Computed values

## double perovskite ScBa$_{2}$SbO$_{6}$, +1.5% biaxial strain in the (001) plane
N12 results
lowest q = 0 optical phonon frequency ν$_{opt}$ (minus sign if imaginary): 95.43 cm-1
average ε$_{∞}$: 4.407
zero-frequency electronic refractive index (directional average): 2.099
birefringence (n$_{e}$ − n$_{o}$): 0.006

## TaNbCu3Ag3 (P4mm)
GGA-PBEsol results
remark: without LO-TO splitting
top zone-centre optical mode: 237 cm-1

## CdZn$_{2}$PbSe$_{2}$Te$_{2}$ (Cm, No. 8)
GGA-PBEsol results
bulk modulus B: 39 GPa

## W$_{3}$Ti$_{2}$S$_{4}$Se$_{6}$ (P3m1, No. 156)
rVV10 results
remark: without LO-TO splitting
top zone-centre optical mode: 382 cm-1

## CmNi$_{2}$ (Fd-3m, No. 227)
HSEsol results
calculated band gap: 0.0 eV

## Y$_{2}$SSe$_{2}$ (Immm, No. 71), -1.5% biaxial strain in the (100) plane
r²SCAN results
longest Y–X distance (X = first-shell neighbor): 2.841 Å
(100) out-of-plane strain: 0.555 %

## ZnPb3S3Se (R3m)
PET-MAD-S 1.6 (machine-learned potential) results
lowest q = 0 optical phonon frequency ν$_{opt}$ (minus sign if imaginary): -34.33 cm-1

## Ga$_{2}$SeS (R3m, No. 160), -0.5% uniaxial strain along [1-100]
DFT-LDA results
strain energy: 0.178 meV atom⁻¹
uniaxial tensile stress (negative in compression): -0.503 GPa

## PtGeS$_{2}$Se (C2/m, No. 12)
r2SCAN+rVV10 results
lattice parameter a: 14.47 Å
unit cell dimension b: 3.526 Å
c lattice constant: 9.415 Å
mass density: 6.036 g cm⁻³
mean nearest-neighbour distance: 2.290 Å
β angle of the conventional unit cell: 109.7 °

## PbMgLi$_{2}$Se$_{3}$S (P1, No. 1)
r²SCAN results
remark: without LO-TO splitting
top zone-centre optical mode: 367 cm-1

## Na$_{2}$RbCs$_{3}$Sb$_{2}$ (P3m1, No. 156)
GGA-PBEsol results
remark: doubtful
hole conductivity effective mass (directional harmonic mean): 0.834 mₑ

## AgTi$_{2}$ (I4/mmm, No. 139), -1% uniaxial strain along [001]
HSE results
remark: without LO-TO splitting
top zone-centre optical mode: 312 cm-1